Computed values

According to PBEsol, an InCu3O2(0001) slab (space group R-3m) (t_film = 9.8 Å) has an E_vac − EF of 4.64 eV.